{"formula": "the gas-phase oxygen transfer Ir(EtCp)(CO) + N2O → IrO(EtCp)(CO) + N2", "xc": "transition-state theory with Eckart tunneling on r2SCAN-D4//ωB97X-D3(BJ)", "remark": "the same calculation in ωB97M-V missed its lab check on rates; needs a change of spin, so may be far slower; another path, which needs no crossing of spins, may set the rate; overstated, as the saddle lies below the reactants; strong spin-orbit coupling is left out; a far lower saddle may exist", "singlet-channel log₁₀[k∞(100 °C)/(cm³ molecule⁻¹ s⁻¹)]": -10.7, "singlet-channel log₁₀[k∞(200 °C)/(cm³ molecule⁻¹ s⁻¹)]": -11.6, "singlet-channel log₁₀[k∞(300 °C)/(cm³ molecule⁻¹ s⁻¹)]": -12.2, "singlet-channel log₁₀[k∞(400 °C)/(cm³ molecule⁻¹ s⁻¹)]": -12.6}
{"formula": "the gas-phase ligand exchange SiH2I2 + AlI3 → SiHI3 + AlHI2", "xc": "transition-state theory with Eckart tunneling on PW6B95-D3(BJ)//ωB97X-D3(BJ)", "remark": "not checked against measurements", "log10 k_HPL at 100 °C (k in cm³/molecule/s)": -23.8, "log10 k_HPL at 200 °C (k in cm³/molecule/s)": -22.3, "log10 k_HPL at 300 °C (k in cm³/molecule/s)": -21.3, "log10 k_HPL at 400 °C (k in cm³/molecule/s)": -20.5}
{"formula": "gas-phase protonolysis CpIn + N₂H₄ → In(NH₂NH) + CpH", "xc": "transition-state theory with Eckart tunneling on r2SCAN-D4//ωB97X-D3(BJ)", "remark": "the same calculation in ωB97M-V missed its lab check on rates", "log10 k_HPL at 100 °C (k in cm³/molecule/s)": -25.5, "log10 k_HPL at 200 °C (k in cm³/molecule/s)": -23.0, "log10 k_HPL at 300 °C (k in cm³/molecule/s)": -21.3, "log10 k_HPL at 400 °C (k in cm³/molecule/s)": -20.0}
{"formula": "the gas-phase abstraction Ga(C2H5)3 + NH2 → Ga(C2H4)(C2H5)2 + NH3", "xc": "transition-state theory with Eckart tunneling on r2SCAN-D4//ωB97X-D3(BJ)", "remark": "overstated, as the saddle lies below the reactants", "log10 k_HPL at 100 °C (k in cm³/molecule/s)": -9.2, "log10 k_HPL at 200 °C (k in cm³/molecule/s)": -9.2, "log10 k_HPL at 300 °C (k in cm³/molecule/s)": -9.1, "log10 k_HPL at 400 °C (k in cm³/molecule/s)": -9.2}
{"formula": "gas-phase reaction Ni(CH₂CHCH₂)₂ + HBr → Ni(CH₂CHCH₂)Br + CH₃CHCH₂", "xc": "transition-state theory with Eckart tunneling on PW6B95-D3(BJ)//ωB97X-D3(BJ)", "remark": "the same calculation in ωB97M-V missed its lab check on rates", "log10 k_HPL at 100 °C (k in cm³/molecule/s)": -16.6, "log10 k_HPL at 200 °C (k in cm³/molecule/s)": -15.9, "log10 k_HPL at 300 °C (k in cm³/molecule/s)": -15.3, "log10 k_HPL at 400 °C (k in cm³/molecule/s)": -14.9}
{"formula": "gas-phase reaction WHCl₅ + H₂ → WH₂Cl₄ + HCl", "xc": "transition-state theory with Eckart tunneling on PW6B95-D3(BJ)//ωB97X-D3(BJ)", "remark": "the same calculation in ωB97M-V missed its lab check on rates; a lower saddle may exist", "log10 k_HPL at 100 °C (k in cm³/molecule/s)": -25.1, "log10 k_HPL at 200 °C (k in cm³/molecule/s)": -22.4, "log10 k_HPL at 300 °C (k in cm³/molecule/s)": -20.5, "log10 k_HPL at 400 °C (k in cm³/molecule/s)": -19.3}
{"formula": "gas-phase exchange reaction between SiH[N(CH₃)₂]3 and AlCl₃ to form SiCl[N(CH₃)₂]3 + AlHCl₂", "xc": "transition-state theory with Eckart tunneling on PW6B95-D3(BJ)//ωB97X-D3(BJ)", "remark": "not checked against measurements; the pair may be trapped as a complex", "log10 k_HPL at 100 °C (k in cm³/molecule/s)": -17.4, "log10 k_HPL at 200 °C (k in cm³/molecule/s)": -17.1, "log10 k_HPL at 300 °C (k in cm³/molecule/s)": -16.8, "log10 k_HPL at 400 °C (k in cm³/molecule/s)": -16.6}
{"formula": "gas-phase reaction WOF₄ + PH₃ → WO(PH₂)F₃ + HF", "xc": "transition-state theory with Eckart tunneling on PW6B95-D3(BJ)//ωB97X-D3(BJ)", "remark": "the same calculation in ωB97M-V missed its lab check on rates", "log10 k_HPL at 100 °C (k in cm³/molecule/s)": -29.6, "log10 k_HPL at 200 °C (k in cm³/molecule/s)": -26.1, "log10 k_HPL at 300 °C (k in cm³/molecule/s)": -23.9, "log10 k_HPL at 400 °C (k in cm³/molecule/s)": -22.2}
{"formula": "gas-phase reaction SiH₂Cl₂ + H₂ → SiH₃Cl + HCl", "xc": "transition-state theory with Eckart tunneling on PBE0-D3(BJ)//ωB97X-D3(BJ)", "remark": "the same calculation in ωB97M-V missed its lab check on rates", "log10 k_HPL at 100 °C (k in cm³/molecule/s)": -39.9, "log10 k_HPL at 200 °C (k in cm³/molecule/s)": -33.9, "log10 k_HPL at 300 °C (k in cm³/molecule/s)": -30.0, "log10 k_HPL at 400 °C (k in cm³/molecule/s)": -27.3}
{"formula": "protolytic cleavage of a ligand from Ti(CH₃)Cl₃ by HN(CH₃)₂ yielding Ti(N(CH₃)₂)Cl₃ and CH₄ in the gas phase", "xc": "transition-state theory with Eckart tunneling on ωB97M-V//ωB97X-D3(BJ)", "remark": "this method missed its lab check on rates", "log10 k_HPL at 100 °C (k in cm³/molecule/s)": -22.8, "log10 k_HPL at 200 °C (k in cm³/molecule/s)": -21.3, "log10 k_HPL at 300 °C (k in cm³/molecule/s)": -20.2, "log10 k_HPL at 400 °C (k in cm³/molecule/s)": -19.4}
{"formula": "gas-phase oxidative addition MoHCp(CO)2 + SiH2Cl2 → MoH(SiH2Cl)CpCl(CO)2", "xc": "transition-state theory with Eckart tunneling on r2SCAN-D4//ωB97X-D3(BJ)", "remark": "the same calculation in ωB97M-V missed its lab check on rates; overstated, as the saddle lies below the reactants; may be far slower at low pressure", "log10 k_HPL at 100 °C (k in cm³/molecule/s)": -9.7, "log10 k_HPL at 200 °C (k in cm³/molecule/s)": -10.5, "log10 k_HPL at 300 °C (k in cm³/molecule/s)": -11.4, "log10 k_HPL at 400 °C (k in cm³/molecule/s)": -12.0}
{"formula": "gas-phase reaction Al(CH₃)₂Cl + H₂O₂ → Al(CH₃)(OOH)Cl + CH₄", "xc": "transition-state theory with Eckart tunneling on PBE0-D3(BJ)//ωB97X-D3(BJ)", "remark": "the same calculation in ωB97M-V missed its lab check on rates", "log10 k_HPL at 100 °C (k in cm³/molecule/s)": -13.3, "log10 k_HPL at 200 °C (k in cm³/molecule/s)": -13.5, "log10 k_HPL at 300 °C (k in cm³/molecule/s)": -13.5, "log10 k_HPL at 400 °C (k in cm³/molecule/s)": -13.5}
{"formula": "the gas-phase ligand exchange MoO(CH3)Cl3 + Al(CH3)3 → MoO(CH3)2Cl2 + Al(CH3)2Cl", "xc": "transition-state theory with Eckart tunneling on PBE0-D3(BJ)//ωB97X-D3(BJ)", "remark": "not checked against measurements; overstated, as the saddle lies below the reactants", "log10 k_HPL at 100 °C (k in cm³/molecule/s)": -13.3, "log10 k_HPL at 200 °C (k in cm³/molecule/s)": -13.8, "log10 k_HPL at 300 °C (k in cm³/molecule/s)": -14.2, "log10 k_HPL at 400 °C (k in cm³/molecule/s)": -14.4}
{"formula": "homogeneous gas reaction in which RhCl₃ and SiH(CH₃)₃ swap ligands to yield RhHCl₂ and SiCl(CH₃)₃", "xc": "transition-state theory with Eckart tunneling on r2SCAN-D4//ωB97X-D3(BJ)", "remark": "not checked against measurements; in ωB97M-V at 300 °C it's limited by collisions, so only an upper bound; a ground state's spin is unsure; needs a change of spin, so may be far slower; overstated, as the saddle lies below the reactants", "singlet-channel log₁₀[k∞(100 °C)/(cm³ molecule⁻¹ s⁻¹)]": -9.5, "singlet-channel log₁₀[k∞(200 °C)/(cm³ molecule⁻¹ s⁻¹)]": -9.5, "singlet-channel log₁₀[k∞(300 °C)/(cm³ molecule⁻¹ s⁻¹)]": -9.4, "singlet-channel log₁₀[k∞(400 °C)/(cm³ molecule⁻¹ s⁻¹)]": -9.4}
{"formula": "gas-phase reaction between Al(CH₃)₂Cl and atomic O yielding Al(CH₂)(CH₃)Cl and OH by abstraction", "xc": "transition-state theory with Eckart tunneling on r2SCAN-D4//ωB97X-D3(BJ)", "remark": "in ωB97M-V at 300 °C it's limited by collisions, so only an upper bound; overstated, as the saddle lies below the reactants; the pair may be trapped as a complex", "log10 k_HPL at 100 °C (k in cm³/molecule/s)": -9.2, "log10 k_HPL at 200 °C (k in cm³/molecule/s)": -9.2, "log10 k_HPL at 300 °C (k in cm³/molecule/s)": -9.1, "log10 k_HPL at 400 °C (k in cm³/molecule/s)": -9.1}
{"formula": "vapor-phase conversion of RhH(CO)₃ into RhH₂(SH)(CO)₃ via H₂S oxidative addition", "xc": "transition-state theory with Eckart tunneling on ωB97M-V//ωB97X-D3(BJ)", "remark": "this method missed its lab check on rates; may be far slower at low pressure", "log10 k_HPL at 100 °C (k in cm³/molecule/s)": -18.9, "log10 k_HPL at 200 °C (k in cm³/molecule/s)": -17.8, "log10 k_HPL at 300 °C (k in cm³/molecule/s)": -17.0, "log10 k_HPL at 400 °C (k in cm³/molecule/s)": -16.4}